{"formula": "Rh2Ni3La", "sg": "Cmmm, no. 65", "xc": "r²SCAN", "electron-phonon coupling parameter": 0.396, "mean free path l_e of conduction electrons at 300 K [nm]": 4.125}
{"formula": "ScZn3S4", "sg": "Cmmm, no. 65", "case": "on the lattice of Mg3ScS4", "xc": "r²SCAN", "electron-phonon coupling parameter": 0.404, "mean free path l_e of conduction electrons at 300 K [nm]": 5.883}
{"formula": "TaBaO3", "sg": "Pm-3m, no. 221", "case": "on the lattice of BaScO3", "xc": "PBEsol", "electron-phonon coupling parameter": 0.239, "mean free path l_e of conduction electrons at 300 K [nm]": 13.69}
{"formula": "Cu4ZnLa", "sg": "F-43m, no. 216", "xc": "r²SCAN", "electron-phonon coupling parameter": 0.496, "mean free path l_e of conduction electrons at 300 K [nm]": 4.212}
{"formula": "PtNbTa", "sg": "Fmmm, no. 69", "case": "on the lattice of TaNbCo", "xc": "PBEsol", "electron-phonon coupling parameter": 0.681, "mean free path l_e of conduction electrons at 300 K [nm]": 2.632}
{"formula": "Ta2C", "sg": "Pnnm, no. 58", "xc": "PBEsol", "electron-phonon coupling parameter": 0.221, "mean free path l_e of conduction electrons at 300 K [nm]": 10.96}
{"formula": "NbZr3Si4", "sg": "Pm, no. 6", "xc": "r²SCAN", "electron-phonon coupling parameter": 0.371, "mean free path l_e of conduction electrons at 300 K [nm]": 6.576}
{"formula": "RhPt3", "sg": "Cmmm, no. 65", "xc": "r²SCAN", "electron-phonon coupling parameter": 0.650, "mean free path l_e of conduction electrons at 300 K [nm]": 3.850}
{"formula": "AlRh3", "sg": "Pm-3m, no. 221", "case": "on the lattice of Rh3Ga", "xc": "PBEsol", "electron-phonon coupling parameter": 0.508, "mean free path l_e of conduction electrons at 300 K [nm]": 3.859}
{"formula": "Ca2Li3Ga", "sg": "Cm", "xc": "r²SCAN", "electron-phonon coupling parameter": 0.407, "mean free path l_e of conduction electrons at 300 K [nm]": 5.116}
{"formula": "Co2MoW2Ta", "sg": "Fmm2, no. 42", "xc": "r²SCAN", "electron-phonon coupling parameter": 0.606, "mean free path l_e of conduction electrons at 300 K [nm]": 2.244}
{"formula": "WV", "sg": "Pm-3m, no. 221", "xc": "r²SCAN", "electron-phonon coupling parameter": 0.580, "mean free path l_e of conduction electrons at 300 K [nm]": 8.543}
{"formula": "WN", "sg": "Cm, no. 8", "xc": "PBEsol", "electron-phonon coupling parameter": 0.137, "mean free path l_e of conduction electrons at 300 K [nm]": 18.29}
{"formula": "Al7Cu", "sg": "C2/m, no. 12", "xc": "PBEsol", "electron-phonon coupling parameter": 0.452, "mean free path l_e of conduction electrons at 300 K [nm]": 13.18}
{"formula": "Mo2TiSi6", "sg": "C222, no. 21", "xc": "r²SCAN", "remark": "doubtful", "electron-phonon coupling parameter": 0.375, "mean free path l_e of conduction electrons at 300 K [nm]": 6.121}
{"formula": "Ti2Nb2CN2", "sg": "Imm2, no. 44", "case": "on the lattice of Nb2Mo2CN2", "xc": "PBEsol", "electron-phonon coupling parameter": 0.550, "mean free path l_e of conduction electrons at 300 K [nm]": 3.525}
{"formula": "Cu4PtHf", "sg": "F-43m, no. 216", "xc": "r²SCAN", "electron-phonon coupling parameter": 0.122, "mean free path l_e of conduction electrons at 300 K [nm]": 17.13}
{"formula": "AuSb", "sg": "P21/m, no. 11", "xc": "PBEsol", "electron-phonon coupling parameter": 0.779, "mean free path l_e of conduction electrons at 300 K [nm]": 6.725}
{"formula": "AlLu2Si2", "sg": "Immm, no. 71", "xc": "PBEsol", "electron-phonon coupling parameter": 0.355, "mean free path l_e of conduction electrons at 300 K [nm]": 7.887}
{"formula": "AuLa2Si3", "sg": "P-6m2, no. 187", "xc": "r²SCAN", "remark": "doubtful", "electron-phonon coupling parameter": 0.667}
{"formula": "In3AuSr2", "sg": "Cm, no. 8", "xc": "r²SCAN", "electron-phonon coupling parameter": 0.405, "mean free path l_e of conduction electrons at 300 K [nm]": 6.130}
{"formula": "MoW2Ti2Ta", "sg": "Amm2, no. 38", "xc": "r²SCAN", "electron-phonon coupling parameter": 0.714, "mean free path l_e of conduction electrons at 300 K [nm]": 4.402}
{"formula": "AlAgLaSr", "sg": "F-43m, no. 216", "case": "on the lattice of SrLaAgSn", "xc": "PBEsol", "electron-phonon coupling parameter": 0.560, "mean free path l_e of conduction electrons at 300 K [nm]": 3.411}
{"formula": "trigonal BaSi2", "case": "-1.6% uniaxial strain along [11-20]", "xc": "r²SCAN", "electron-phonon coupling parameter": 0.343, "mean free path l_e of conduction electrons at 300 K [nm]": 9.257}
{"formula": "Nb3CN2", "sg": "Amm2, no. 38", "xc": "r²SCAN", "electron-phonon coupling parameter": 0.339, "mean free path l_e of conduction electrons at 300 K [nm]": 8.348}
{"formula": "Pd3Pt", "sg": "Cmmm, no. 65", "xc": "r²SCAN", "electron-phonon coupling parameter": 0.418, "mean free path l_e of conduction electrons at 300 K [nm]": 6.488}
{"formula": "AlRuTa2", "sg": "Immm, no. 71", "case": "on the lattice of Mo2RuAl", "xc": "PBEsol", "electron-phonon coupling parameter": 0.455, "mean free path l_e of conduction electrons at 300 K [nm]": 6.511}
{"formula": "La2AuGe", "sg": "Amm2", "xc": "r²SCAN", "electron-phonon coupling parameter": 0.587, "mean free path l_e of conduction electrons at 300 K [nm]": 3.097}
{"formula": "MoW4Ta3", "sg": "Pmm2, no. 25", "xc": "r²SCAN", "electron-phonon coupling parameter": 0.613, "mean free path l_e of conduction electrons at 300 K [nm]": 3.402}
{"formula": "ScAl2Si", "sg": "Cmcm", "xc": "r²SCAN", "electron-phonon coupling parameter": 0.408, "mean free path l_e of conduction electrons at 300 K [nm]": 7.183}
{"formula": "ZnPd7", "sg": "Fm-3m, no. 225", "case": "on the lattice of Au7Zn", "xc": "PBEsol", "electron-phonon coupling parameter": 0.402, "mean free path l_e of conduction electrons at 300 K [nm]": 4.775}
{"formula": "Mo2Nb2CN3", "sg": "P2/m, no. 10", "xc": "r²SCAN", "electron-phonon coupling parameter": 0.226, "mean free path l_e of conduction electrons at 300 K [nm]": 11.06}